Simulation summary

With DFT-HSE06, we obtain for Te vacancy in BaY2Te4 (space group Pnma) (site 4c at 0.37 0.25 0.53) (remark: further charges may be stable) an ε(1+/2+) − E$_{v}$ of 1.30 eV, an E$_{c}$ − ε(1+/2+) of 0.11 eV, an ε(0/1+) − E$_{v}$ of 1.38 eV and an E$_{c}$ − ε(0/1+) of 0.03 eV.
With r²SCAN+rVV10, we obtain for a neutral S vacancy in Ba$_{3}$BPS$_{7}$ (space group No. 62) (Wyckoff position 4c at (0.47, 0.25, 0.92), S-rich limit) a formation energy of 1.52 eV.